Computed values

Crystal  Symmetry  Method  Remark  Mean electron mass [m_e]
CaZrN2O8  P-3, no. 147  DFT-PBEsol  doubtful: two programs disagree under PBEsol  4.18